With DFT (PBE), we obtain for Na3Fe3PtO8 [R-3m] (on the lattice of Na3Fe3NiO8) a calculated band gap of 0.00 eV.
With r2SCAN meta-GGA, we obtain for Y2InN3 [P-3m1] (at 10 GPa) a calculated band gap of 1.67 eV.
With PBE0@PBE, we obtain for HfZrGe2O8 [I-4m2] (-3% biaxial strain in the (001) plane) a calculated band gap of 6.96 eV.
Calculations on MnAgBr2 [R3m] with DFT (PBEsol) yield a calculated band gap of 0.00 eV.